Computed values

## tetragonal MgPbF4 (magnesium lead fluoride) in P4/mmm, #123
r2SCAN meta-GGA results
directionally averaged hole effective mass (harmonic mean): 1.905 mₑ

## monoclinic ZrGeSi4N8 in Pm, #6
r2SCAN meta-GGA results
directionally averaged hole effective mass (harmonic mean): 1.329 mₑ